DFT results

According to r²SCAN, O5 Zn6 (P-1) has a net magnetization of 0.00 μB/atom.
According to r2SCAN+rVV10, Cu2CSe3 (P1) has a density of 5.47 g/cm3, an E_hull (compound itself excluded from the hull) of 59 meV/atom, a cohesive energy of 4.09 eV/atom and a DOS at the Fermi level of 0.27 per eV per atom.
At the the RPA on formation and cohesion (on r2SCAN's orbitals) level, Ru7B3 (P63mc) shows a RPA cohesive energy of 6.40 eV/atom and an E_f (RPA) of -0.11 eV/atom.
At the r²SCAN level, O5 W1 Zn2 (P-1) (no spin) shows a calculated band gap of 3.11 eV.
At the r2SCAN+U level, alpha-CoSO4 shows a bulk modulus B of 82 GPa.
At the r²SCAN level, Ba2 O5 Sb2 (Pnma) shows a volume of 20.9 Å3/atom.
According to r2SCAN+U, NaLi2Cu3Ir2O12 (Pn-3) has a shear modulus μ of 71 GPa and an E of 179 GPa.
According to r²SCAN, B3 W3 Zr2 (Cmcm) has a density of 12.17 g/cm3, an E_hull (compound itself excluded from the hull) of 84 meV/atom, a cohesive energy of 7.27 eV/atom and a DOS at the Fermi level of 0.25 per eV per atom.